Simulation summary

compound; case; functional; remark; result
Ti in place of one Si atom 0.5 Å below the Si/Ti-terminated C54-TiSi2(131) surface; lattice parameters a < b < c; RPBE on rescaled rev-vdW-DF2 geometries; the same calculation in rev-vdW-DF2 missed its lab check on pure metals; "substitutional formation energy E_form (Ti supplied by solid titanium, Si removed to solid silicon) -0.10 eV; impurity segregation energy, E(this site) − E(same site type 4.6 Å deep) -0.94 eV"
Ag in place of one Rh atom in the top plane of the stepped Rh(211) surface; -; RPBE on rescaled rev-vdW-DF2 geometries; the same calculation in rev-vdW-DF2 missed its lab check on pure metals; "substitutional formation energy E_form (Ag supplied by solid silver, Rh removed to solid rhodium) -0.38 eV; impurity segregation energy, E(this site) − E(same site type 4.5 Å deep) -1.55 eV"
single B_Mo defect on a site 2.3 Å under the stepped (321) surface of Mo; B displaced from the lattice site after relaxation; BEEF-vdW on rescaled rev-vdW-DF2 geometries; the same calculation in rev-vdW-DF2 missed its lab check on pure metals; "substitutional impurity formation energy (μ_B set by gaseous BH3 minus 3/2 H2, μ_Mo by bulk solid Mo) 0.03 eV; impurity segregation energy, E(this site) − E(same site type 4.0 Å deep) -1.10 eV"
B in place of one Si atom 0.5 Å below the Si-terminated tetragonal MoSi2(112) surface; -; rev-vdW-DF2; this method missed its lab check on pure metals; "substitutional impurity formation energy (μ_B set by gaseous BH3 minus 3/2 H2, μ_Si by bulk solid Si) -0.36 eV; impurity segregation energy, E(this site) − E(same site type 4.4 Å deep) -1.06 eV"
Sb in place of one Ru atom 0.8 Å below the stepped Ru(10-15) surface; -; RPBE on rescaled rev-vdW-DF2 geometries; the same calculation in rev-vdW-DF2 missed its lab check on pure metals; "substitutional impurity formation energy (μ_Sb set by gaseous SbH3 minus 3/2 H2, μ_Ru by bulk solid Ru) -2.31 eV; impurity segregation energy, E(this site) − E(same site type 3.9 Å deep) -2.15 eV"
N in place of one Al atom 4.2 Å below the Al/Ni-terminated NiAl(110) surface; N relaxes off the site; r2SCAN+rVV10 on rescaled rev-vdW-DF2 geometries; the same calculation in rev-vdW-DF2 missed its lab check on pure metals; substitutional impurity formation energy (μ_N set by gaseous NH3 minus 3/2 H2, μ_Al by bulk solid Al) 4.73 eV
single Pt-for-Ir substitution in the uppermost atomic plane of Ir(111); -; BEEF-vdW on rescaled rev-vdW-DF2 geometries; the same calculation in rev-vdW-DF2 missed its lab check on pure metals; "substitutional formation energy E_form (Pt supplied by solid platinum, Ir removed to solid iridium) -0.33 eV; impurity segregation energy, E(this site) − E(same site type 4.4 Å deep) -0.57 eV"
Sb in place of one Ni atom 1.7 Å below the Ni/Si-terminated NiSi(111) surface; axes b < a < c, Sb relaxes off the site; rev-vdW-DF2; "this method missed its lab check on pure metals; a host atom moved far off its site; metastable, as the impurity lies over 1 eV lower away from the site"; E_f(Sb_Ni) vs. SbH3(g) − 3/2 H2(g) and FM solid Ni 1.30 eV